DFT results

trigonal Be2MgN2 (space group P-3m1, #164), (10-11) slab, 9.1 Å film by TASK -> ionization potential 3.77 eV
Ga4AlP3As2 (space group R3m), (11-20) surface, 3.9 Å film by DFT-HSE06 -> ionization potential 6.01 eV
orthorhombic ZnMgTe2 (space group Pnma, #62), (100) slab, 11.2 Å film by N12-SX -> ionization potential 5.85 eV
kermesite (Sb2OS2), atomically thin sheet, 2 layers by BLYP+D3 -> ionization potential 4.85 eV
monoclinic SnMn2Sr2O8 (space group C2/m, #12), (110) slab, 15.5 Å film by r2SCAN+rVV10 -> ionization potential 4.71 eV
double perovskite TiNiLa2O6, (010) slab, 11.1 Å film by DFT-PBEsol -> ionization potential 4.89 eV
InLiSi2O6 pyroxene, (001) slab, 7.6 Å film by r2SCAN+D3(BJ) -> ionization potential 6.26 eV
orthorhombic Sc2Te3 (space group Fddd, #70), (100) slab, 4.1 Å film by DFT-PBEsol -> ionization potential 4.91 eV